DFT results

HSE06 hybrid DFT predicts that the H_i-H_i associate in zircon-type ZrSiO4 (charge +1, spin 1/2, about C1 symmetry, nucleus: H with 1 O at 0.99 Å, part of the defect, 2.91 Å from the atom with the most spin) (remark: this charge is never the stable one) has a ¹H A-tensor principal component of least magnitude of 0.54 MHz, an intermediate-magnitude principal value of the ¹H hyperfine tensor of 0.66 MHz and a ¹H HFC A_zz (principal value of largest magnitude) of 8.22 MHz.